Q: What does B3LYP-D4/C-PCM give for the intermediate in the aqueous cleavage of the Ge-O bond of Ge(GeH3)(OH)2-OGeH3 (a cluster model of germanium's native oxide) by HF2⁻ (3 further explicit waters, etchant at 1 mol/L, associative path; at this point: adduct)?
A: The Ge(central)–O(leaving) bond length is 1.959 Å, the d(Ge–F) of the new bond is 1.944 Å and the entering group–reaction centre–leaving group bond angle is 173 degrees.

Task: estimate the r2SCAN ΔSCF on r2SCAN+rVV10 geometries result for an O atom (in C2CoNO3; bonded to C; O-C 1.14 Å) of reacted Co(CO)3(NO) (split into C2CoNO3 (on Ir) and CO (on Ir)) on bare Ir(111) (coverage 0.98 per nm²) (remark: not checked against measurements; other products may be lower).
Answer: O 1s BE shift, initial-state part (adsorbate-free surface WF added, reference: O bonded to C in gas-phase Co(CO)₃(NO)) 0.18 eV

Q: What does rev-vdW-DF2//r2SCAN+rVV10 give for a neutral C atom on Sb's site in clean AlSb (110) (1.61 nm² cell) (remark: r2SCAN+rVV10 missed its lab check)?
A: The segregation energy from the sixth atomic layer to the top atomic layer, negative if favourable is 0.35 eV, the ΔE_seg(L6→L2), negative for favourable segregation is -0.29 eV, the segregation energy from the 6th to the 3rd atomic layer, negative if favorable is 0.10 eV and the E_seg, 6th → 4th layer (negative if favorable) is -0.06 eV.

Task: estimate the HISS result for a substitutional niobium impurity at the cadmium site in cadmium telluride (CdTe) (net spin 1 μB at charge +2 and 2 μB at charge +1) (remark: this method missed its lab check).
Answer: double donor level (+2/+1) above Ev 0.00 eV and double donor level (+2/+1) below Ec 1.85 eV

Task: estimate the r2SCAN molecular dynamics result for one impact of a neutral 75 eV Ar atom on Si(100)-(2×1) surface with all dimers doubly occupied by Br (one per dimer atom) (incident along the normal, aimed at a point 0.1 Å from the highest Si atom, on a line that passes 0.77 Å from Br 2.1 Å above the top and 0.10 Å from Si at the top, slab at 0 K, at the moment of the greatest force on the projectile) (remark: one trajectory, not a mean).
Answer: force on the incident particle 114.5 eV/Å, d(projectile–nearest Br) 1.35 Å and depth of the impinging particle referenced to the topmost atom of the host (positive downwards) -2.93 Å

Task: estimate the HSE06 on r2SCAN geometries result for a Ga atom (bonded to 4 O; 3.95 Å from the defect) at an O vacancy with one H 2.7 Å away (charge -1; as H on metal; the missing O was bonded to 1 In and 2 Zn; the metals nearest to the vacant site are Zn at 1.2 Å, Zn at 1.8 Å, In at 2.3 Å, Ga at 2.9 Å and Ga at 2.9 Å) in amorphous InGaZnO4 (remark: such values missed their lab check; a learned potential made the glass; metals trap two of the electrons, and in HSE06 such forms are almost never as stable as charge +1).
Answer: ⁷¹Ga QCC (C_Q) 14.8 MHz

Q: What does harmonic transition-state theory on optB88-vdW//rev-vdW-DF2 give for the decomposition of adsorbed Ni(CH₃CH(CH₂)NCHCHNCH(CH₃)CH₃) to an adsorbed Ni atom and adsorbed CH₃CH(CH₂)NCHCHNCH(CH₃)CH₃ on the Al-terminated (100) surface of NiAl (remark: the same calculation in rev-vdW-DF2 missed its lab check on barriers)?
A: The log10 of the rate constant of the forward reaction in s⁻¹ at 200 °C is 2.5, the log10 of the rate constant of the forward reaction in s⁻¹ at 300 °C is 4.3, the log10 of the rate constant of the forward reaction in s⁻¹ at 400 °C is 5.6 and the log10 kb (s⁻¹ per site, unit coverages) at 300 °C is 1.7.

Q: What does r2SCAN+rVV10 give for a free-standing (100) slab of polar orthorhombic (Pca21) ZrO₂ with 6 cation layers (polar axis c, 1×2 cell, bare, doped with 1 La for Zr and 1 interstitial H per 51 Å² cell, dopants in the middle layers) (remark: not checked against measurements)?
A: The mean change on doping in the bond vectors of cation layer 1, counted from the surface, mean of both faces is 0.10 Å, the mean change on doping in the bond vectors of cation layer 2, counted from the surface, mean of both faces is 0.15 Å and the mean change on doping in the bond vectors of cation layer 3, counted from the surface, mean of both faces is 0.18 Å.

Task: estimate the PBEsol on HSE06 geometries result for a substitutional fluorine impurity at the oxygen site neighboring a substitutional calcium impurity at the aluminum site in alpha-alumina (charge -1, spin 1/2, about C1 symmetry, nucleus: Al with 5 O at 1.81 to 2.04 Å, 2.72 Å from the atom with the most spin) (remark: this charge is never the stable one; the isotropic part lacks core polarization).
Answer: ²⁷Al isotropic hyperfine coupling constant 154 MHz and ²⁷Al dipolar hyperfine coupling b (A∥ = a_iso + 2b) 7.82 MHz

Q: What does DFT-r2SCAN give for an In atom (bonded to 5 O; 2.63 Å from the defect) at interstitial H (charge -1; as a hydroxyl; nearest metals In at 2.6 Å, In at 2.6 Å, Ga at 2.7 Å, Ga at 2.8 Å and Ga at 3.0 Å) in amorphous oxide with a metal composition of In:Ga:Zn = 1:2:1 (remark: not checked against measurements; a learned potential made the glass; metals trap two of the electrons, and in HSE06 such forms are almost never as stable as charge +1; includes a lasting rearrangement of the glass; without the cell's charged background, about 0.2 eV higher per unit of positive charge; with the core hole its sign may differ)?
A: The initial-state In 1s core-level binding energy shift relative to the In average in the defect-free film is -0.07 eV and the defect-induced initial-state shift in the In 1s binding energy of the same atom is 0.26 eV.

Task: estimate the r2SCAN with half a core hole result for an O atom (neighbours In at 2.12 Å (which has 5 O), In at 2.14 Å (6 O), In at 2.22 Å (5 O), In at 2.28 Å (6 O)) in amorphous In2O3 (defect-free, quenched sample 7, 1 eV broadening, energy scale calibrated to ZnO's measured peak) (remark: not checked against measurements; a learned potential made the glass).
Answer: O K-edge absorption cross section at the 1st of 3 peaks 1.41 Mb, cross section at the 2nd of 3 maxima in the O K-edge NEXAFS 1.01 Mb and photoabsorption cross-section σ at the 3rd of 3 O K-edge peaks 0.37 Mb

Task: estimate the harmonic transition-state theory on r2SCAN+rVV10//rev-vdW-DF2 result for the reaction MoOCl4* → MoCl4* + O* on Mo(321) precovered with 10.8 NH per nm² (1.11 nm² cell) (remark: the same calculation in rev-vdW-DF2 missed its lab check on clean surfaces' barriers; the layer rearranges into a higher form than its reference, and a lower one may exist; a pose with a barely broken bond is lower; an adsorbed state may be short-lived; only an estimate, as no saddle converged; may be too fast, as any rise to the separated fragments isn't counted).
Answer: log10 of the rate constant of the forward reaction in s⁻¹ at 200 °C 5.5, log10 of the rate constant of the forward reaction in s⁻¹ at 300 °C 6.8 and log10 of the rate constant of the forward reaction in s⁻¹ at 400 °C 7.6

Task: estimate the DFT-PBEsol result for the band of the antisymmetric O-C stretch of CH bonded to two O (one mode per cell) at the reacting site after the step O-HfCl3* + HCOOH → O-HfCl2(O2CH)* + HCl (earlier: HfCl4 binds at O-H and loses Cl as HCl) on α-cristobalite SiO₂(101) with a single-silanol density of 4.9 nm⁻² (1.6 nm² cell) (remark: not checked against measurements; another conformer than in r2SCAN+rVV10; the product may have lower forms).
Answer: infrared intensity per cell for polarization perpendicular to the surface 66 km/mol

Q: What does DFT-PBEsol give for wurtzite-type ZnS with cadmium substituted on 8.33% of the cation sites (stress-free, one quasi-random Zn44Cd4S48 cell) (remark: not checked against measurements)?
A: The static dielectric tensor component ε11 = ε22 at constant strain (3 ∥ c) is 8.77, the κ33 (static, fixed strain) is 9.32, the electronic dielectric constant in the basal plane is 6.01 and the optical dielectric constant along the c-axis is 6.14.

Q: What does DD-PBE0 on HSE06 geometries give for a substitutional nitrogen impurity at the carbon site neighboring antisite carbon on the silicon sublattice in 4H-silicon carbide in P6₃mc (4H polytype, charge 0, spin 1/2, on the hexagonal site of C and the quasi-cubic site of Si, about Cs symmetry)?
A: The total carbon spin population is 0.72 electrons, the total nitrogen spin population is 0.02 electrons and the total silicon spin population is 0.25 electrons.

Q: What does DFT (LDA) give for wurtzite AlN co-doped with Sr (25% of cation sites) and Zr (25% of cation sites) (stress-free, one quasi-random Al24Sr12Zr12N48 cell, uniform polarization reversal through the layered hexagonal structure) (remark: the same calculation in r2SCAN+rVV10 missed its lab check; real films switch at far lower fields)?
A: The homogeneous-switching coercive field from the path's steepest slope, forward is 23.3 MV/cm and the theoretical intrinsic coercivity from the steepest slope of the polarization-reversal path, backward is 15.8 MV/cm.

Q: What does HSE06 on r2SCAN+rVV10 geometries give for an α-In₂Se₃-type monolayer of Al₂SeTe₂ (Te-Al-Se-Al-Te from the bottom) (relaxed from a polar start, fourfold metal below and sixfold above) (remark: not checked against measurements)?
A: The out-of-plane 2D polarization (positive upward) is -13.52 pC/m and the vacuum-to-vacuum electrostatic potential step (top minus bottom) is -1.526 V.

Task: estimate the DFT-r2SCAN result for niobium nitride (NbN) in Fm-3m (in compression along [110], other stresses relaxed) (remark: in r2SCAN the structure is unstable, or nearly so, even before it's strained).
Answer: separation of the niobium–nitrogen neighbours most extended by the load at 0% applied compressive strain 2.206 Å, separation of the niobium–nitrogen neighbours most extended by the load at 0.8% applied compressive strain 2.207 Å, separation of the niobium–nitrogen neighbours most extended by the load at 2% applied compressive strain 2.207 Å, separation of the niobium–nitrogen neighbours most extended by the load at 4% applied compressive strain 2.208 Å, separation of the niobium–nitrogen neighbours most extended by the load at 5% applied compressive strain 2.206 Å and separation of the niobium–nitrogen neighbours most extended by the load at 6% applied compressive strain 2.204 Å

Q: What does rev-vdW-DF2//r2SCAN+rVV10 give for the reaction F* + H* → HF(g) (recombinative desorption) at facing atoms of two dimer rows (Ge-F and Sn-H) on (001)-(2×1) surface of Ge, clean away from the reaction site (2.56 nm² cell) (remark: r2SCAN+rVV10 missed its lab check on barriers)?
A: The activation energy barrier (Ea) is 1.15 eV and the reverse activation energy from the adsorbed products is 0.77 eV.

Q: What does PBE0-D3(BJ)//ωB97X-D3(BJ) give for an intermediate of the gas-phase protolysis Ru(Me-amd)2(CO)2 + HI → Ru(Me-amd)I(CO)2 + HMe-amd (singlet, whose only reacting bonds are the old Ru-N and the new H-N; HMe-amd: N,N'-dimethylacetamidine, Me-amd: N,N'-dimethylacetamidinate) (remark: not checked against measurements)?
A: The ΔH(298 K) relative to separated reactants is -72.6 kJ/mol.

Q: What does ωB97M-V/SMD//B3LYP-D4 give for the second transition structure in the reaction where the HF₂⁻ anion cleaves the Si–N bond of SiF₃–NHSiH₃ (a molecular model of silicon nitride) in water (2 further explicit waters, etchant at 1 mol/L, associative path; at this point: H transfer)?
A: The Si(central)–N(leaving) Wiberg index is 0.61, the intrinsic atomic orbital partial charge on the central silicon atom is 2.04 e and the IAO charge q(N) of the leaving atom is -1.07 e.

Task: estimate the PBEsol on rescaled r2SCAN geometries result for Hᵢ migration in hafnium diboride (HfB₂) in P6/mmm (remark: not checked against measurements).
Answer: Em in the (001) plane (w/o ZPE) 0.55 eV and migration energy Em within the (001) plane including r2SCAN ZPE 0.51 eV

Q: What does r2SCAN+rVV10 on rev-vdW-DF2 geometries give for an ordered monolayer of the thiol C10H5F17S (R-SH → RS* + H*, R = 1H,1H,2H,2H-perfluorodecyl, H* on a surface anion) on bare rutile SnO2(110) (1.86 molecules per nm², 2 per cell) (remark: not checked against measurements; sensitive to the slab's thickness)?
A: The monolayer formation energy per molecule from the uncoated substrate and the vapor (negative values favorable) is -3.03 eV.

Task: estimate the RPBE//rev-vdW-DF2 result for Cl–H bond cleavage in HCl* on Si-terminated NbSi₂(10-12) precovered to 3.9 SiCl per nm² (1.53 nm² cell) (remark: not checked against measurements).
Answer: reaction energy with each species adsorbed separately -0.59 eV

Q: What does PBEsol at r2SCAN's lattice give for C on O's site next to a vacancy of O in HfZrO4 in Pc (polar orthorhombic phase, Hf and Zr in alternate (001) planes, charge +3, at a 3-fold site of O, C1 symmetry)?
A: The C-O bond distance at the defect site is 1.393 Å.

Task: estimate the HSE06 on r2SCAN geometries result for a Ga atom (bonded to 4 O; 3.36 Å from the defect) at interstitial H (charge -1; as a hydroxyl; nearest metals Ga at 2.5 Å, Zn at 2.6 Å, Zn at 2.8 Å, Zn at 2.8 Å and Ga at 3.1 Å) in amorphous ternary oxide containing gallium and zinc in a mole ratio of 1 to 1 (remark: such values missed their lab check; a learned potential made the glass; metals trap two of the electrons; includes a lasting rearrangement of the glass).
Answer: ⁷¹Ga QCC (C_Q) -12.8 MHz

Task: estimate the DFT-r2SCAN result for an O atom (bonded to 4 Zn; 2.80 Å from the defect) at an O vacancy holding one H (charge +1; as H on metal; the missing O was bonded to 1 In, 1 Ga and 2 Zn; nearest metals Ga at 1.8 Å, Zn at 2.0 Å, In at 2.5 Å, Zn at 2.6 Å and Ga at 3.2 Å) in amorphous oxide with a metal composition of In:Ga:Zn = 1:1:4 (remark: such values missed their lab check; a learned potential made the glass).
Answer: C_Q(¹⁷O) 3.03 MHz and asymmetry parameter of the nuclear quadrupole interaction 0.45

Q: What does DFT-r2SCAN give for an O atom (bonded to 1 In, 1 Ga and 2 Zn at 1.87 to 2.34 Å) in amorphous oxide with a metal composition of In:Ga:Zn = 2:1:3 (defect-free, quenched sample 7) (remark: such values missed their lab check; a learned potential made the glass)?
A: The C_Q(¹⁷O) is -1.40 MHz and the asymmetry parameter of the nuclear quadrupole interaction is 0.52.

Task: estimate the LAK on r2SCAN geometries result for an O atom (bonded to 3 In and 1 Ga; 2.57 Å from the defect) at interstitial H (charge -1; as H on metal; nearest metals Ga at 1.6 Å, In at 2.8 Å, In at 3.1 Å, In at 3.3 Å and Ga at 3.3 Å) in amorphous In-Ga-Zn oxide (In:Ga:Zn = 4:1:1) (remark: such values missed their lab check; a learned potential made the glass; usually not the lowest form at this charge).
Answer: C_Q(¹⁷O) -2.22 MHz

Q: What does LAK on r2SCAN geometries give for cubic SrTiO3 (Pm-3m) with F on 2.08% of the O sites (1.0×10²¹ cm⁻³) (periodic array of neutral dopants, at the undoped r2SCAN lattice, no spin-orbit coupling) (remark: the same calculation in HSE06 missed its lab check; forms that distort the whole host were lower)?
A: The εF − εv is 2.776 eV, the conduction-electron optical mass m_opt is 0.789 m_0 and the unscreened plasma energy ħω_p is 1.35 eV.

Q: What does DFT-r2SCAN give for vacancy-mediated migration of potassium in iridium oxide (IrO₂) in P4₂/mnm (on Ir's site, paired with a vacancy of Ir) (remark: not checked against measurements; a structure wasn't relaxed in its final electronic state; an upper bound; activation energies built on it missed their lab check)?
A: The migration energy for three-dimensional diffusion is 4.93 eV and the highest transition-state energy among the impurity hops, referenced to the ground-state impurity–vacancy complex is 2.05 eV.

Q: What does DFT-r2SCAN give for an O atom (bonded to 3 In and 1 Zn; 2.50 Å from the defect) at an O vacancy holding two H (charge 0; as two H on metals; the missing O was bonded to 3 In and 1 Zn; nearest metals Zn at 1.9 Å, In at 2.1 Å, In at 2.2 Å, In at 2.8 Å and In at 3.0 Å) in amorphous ternary oxide containing indium and zinc in a mole ratio of 1 to 1 (remark: such values missed their lab check; a learned potential made the glass)?
A: The C_Q(¹⁷O) is 2.31 MHz and the asymmetry parameter of the nuclear quadrupole interaction is 0.78.